Calculated properties

Mg₁₂Ag₂AlGa in Cmmm; PBEsol; mean distance from Ga to its 12 nearest neighbours: 2.973 Å
Sc₆Mn₃AlGa₂C₃ in C2/m; r2SCAN; mean distance from Ga to its 12 nearest neighbours: 3.017 Å; mean distance from Al to its 12 nearest neighbours: 3.020 Å